Simulation summary

Within r2SCAN, one added water molecule (whole or as two hydroxyls) in amorphous InGaZnO4 (cooled at 270 K/ps) (Fermi level at the conduction band minimum, against water vapour) (remark: a learned potential made the glass; not checked against measurements, and a related check on crystals missed; without dispersion) is found to have a standard deviation over sites beside voids of the formation energy (charge 0, as two hydroxyls) of 0.25 eV and a standard deviation over sites beside voids of the formation energy (charge 0, as a whole molecule) of 0.23 eV.
Within DD-PBE0, one absorbed water molecule (undissociated or split into a hydroxyl pair) in an amorphous oxide with cation ratio In:Ga:Zn = 1:3:6 (Fermi level at the conduction band minimum, against water vapour) (remark: a learned potential made the glass; not checked against measurements, and a related check on crystals missed; without dispersion) is found to have a standard deviation over sites beside voids of the formation energy (charge 0, as two hydroxyls) of 0.43 eV and a standard deviation over sites beside voids of the formation energy (charge 0, as a whole molecule) of 0.25 eV.
an interstitial N2 molecule in amorphous In-Ga oxide (In:Ga = 1:1) (Fermi level at the conduction band minimum, against N2 gas) was studied in HISS (remark: a learned potential made the glass; not checked against measurements; without dispersion), where its standard deviation σ of ΔE$_f$(q = 0) over sites adjoining voids equals 0.53 eV.